When Sc4AgIn2Ga (space group R-3m) is calculated with PBEsol, the lowest zone-center optical phonon frequency (negative if imaginary) is 62.77 cm^-1.
When intermetallic Ti4Co3 (space group P6_3/m) is calculated with MEAM (force field), the lowest zone-center optical phonon frequency (negative if imaginary) is 141.2 cm^-1.
When Cs5CuSb2 (space group R-3m) is calculated with PBEsol, the lowest zone-center optical phonon frequency (negative if imaginary) is 30.35 cm^-1.
We ran PBEsol on intermetallic AgAl8 (space group I4/mmm) and found that its lowest zone-center optical phonon frequency (negative if imaginary) is 75.83 cm^-1.
We ran PET-MAD-S 1.6 (machine-learned potential) on Hf2Zn2Ga (space group Cmmm) and found that its lowest zone-center optical phonon frequency (negative if imaginary) is 72.69 cm^-1.
We ran MACE-MPA-0 (machine-learned potential) on intermetallic MgLaPt (space group P4/nmm) and found that its lowest zone-center optical phonon frequency (negative if imaginary) is 55.43 cm^-1.
When intermetallic Pd3Ni7 (space group C2/m) is calculated with MEAM (force field), the lowest zone-center optical phonon frequency (negative if imaginary) is 111.7 cm^-1.
When BaLaNi2As2 (barium lanthanum nickel arsenide) (space group P-3m1) is calculated with PBEsol, the lowest zone-center optical phonon frequency (negative if imaginary) is 72.81 cm^-1.
We ran PET-MAD-S 1.6 (machine-learned potential) on intermetallic Ti3NbRu4 (space group P4/mmm) and found that its lowest zone-center optical phonon frequency (negative if imaginary) is 74.46 cm^-1.
We ran PBEsol on Ti2TaRh3 (space group P4/mmm) and found that its lowest zone-center optical phonon frequency (negative if imaginary) is 75.91 cm^-1.
We ran PET-MAD-S 1.6 (machine-learned potential) on RhPtPd4 (space group C2/m) and found that its lowest zone-center optical phonon frequency (negative if imaginary) is 51.14 cm^-1.
We ran PET-OMAD-S+D3(BJ) (machine-learned potential) on SrZrPdTe3 (strontium zirconium palladium telluride) (space group P2_1/m) and found that its lowest zone-center optical phonon frequency (negative if imaginary) is 46.59 cm^-1.
We ran SevenNet-0 (machine-learned potential) on SrNiSiN (space group P4/nmm) (remark: doubtful: it relaxed to a cell whose proportions differ from the given one's by over 8%) and found that its lowest zone-center optical phonon frequency (negative if imaginary) is 92.38 cm^-1.
We ran PBEsol on HfMnO4 (space group P2/c) (remark: not the ground state) and found that its lowest zone-center optical phonon frequency (negative if imaginary) is 98.06 cm^-1.
We ran PET-MAD-S 1.6 (machine-learned potential) on TaPt4 (space group I4/m) and found that its lowest zone-center optical phonon frequency (negative if imaginary) is 94.25 cm^-1.
We ran PBEsol on intermetallic Hf3Pt2NiAl3 (space group P-62m) and found that its lowest zone-center optical phonon frequency (negative if imaginary) is 102.3 cm^-1.
We ran MACE-MPA-0 (machine-learned potential) on Rb2MnHgCl6 (rubidium manganese mercury chloride) (space group R-3) (remark: not the ground state) and found that its lowest zone-center optical phonon frequency (negative if imaginary) is 12.52 cm^-1.
We ran PET-MAD-S 1.6 (machine-learned potential) on SnSi8C (space group R3m) and found that its lowest zone-center optical phonon frequency (negative if imaginary) is 55.64 cm^-1.
We ran PET-OMat-S (machine-learned potential) on intermetallic Ca3Mg3In2 (space group P-62m) and found that its lowest zone-center optical phonon frequency (negative if imaginary) is 66.70 cm^-1.
When Pd8Cu (space group I4/mmm) is calculated with PET-OMat-S (machine-learned potential), the lowest zone-center optical phonon frequency (negative if imaginary) is 111.3 cm^-1.
When Y3CBi (space group P4/mbm) is calculated with PET-OMAD-S (machine-learned potential) (remark: doubtful), the lowest zone-center optical phonon frequency (negative if imaginary) is 82.80 cm^-1.
We ran PET-OMat-S (machine-learned potential) on Ga2BP3 (space group P3m1) and found that its lowest zone-center optical phonon frequency (negative if imaginary) is 74.32 cm^-1.
We ran PBEsol on intermetallic Ti2WCu (space group P4/mmm) and found that its lowest zone-center optical phonon frequency (negative if imaginary) is 143.3 cm^-1.
We ran SevenNet-l3i5 (machine-learned potential) on intermetallic Ti2TaMo3 (space group P3m1) and found that its lowest zone-center optical phonon frequency (negative if imaginary) is 101.5 cm^-1.
When intermetallic Zr2Ti3Ni2 (space group C2/m) is calculated with PBEsol, the lowest zone-center optical phonon frequency (negative if imaginary) is 88.02 cm^-1.
When intermetallic V6W5Mo (space group Immm) is calculated with PBEsol, the lowest zone-center optical phonon frequency (negative if imaginary) is 125.8 cm^-1.
When MgAgBi (space group F-43m) is calculated with PBEsol, the lowest zone-center optical phonon frequency (negative if imaginary) is 118.0 cm^-1.
We ran r2SCAN on intermetallic Hf2Co3Al (space group P6_3/mmc) and found that its lowest zone-center optical phonon frequency (negative if imaginary) is 55.44 cm^-1.
We ran Stillinger-Weber (force field) on Cd2ZnSeTe2 (space group Cmc21) and found that its lowest zone-center optical phonon frequency (negative if imaginary) is 60.89 cm^-1.
When intermetallic HfTa5Mo4 (space group P4/mmm) is calculated with SevenNet-l3i5 (machine-learned potential), the lowest zone-center optical phonon frequency (negative if imaginary) is 37.39 cm^-1.
When LiCrSe2 (space group R-3m) is calculated with SevenNet-l3i5 (machine-learned potential), the lowest zone-center optical phonon frequency (negative if imaginary) is 116.6 cm^-1.
We ran PBEsol on RuCo2Ni2 (space group C2/m) and found that its lowest zone-center optical phonon frequency (negative if imaginary) is 152.0 cm^-1.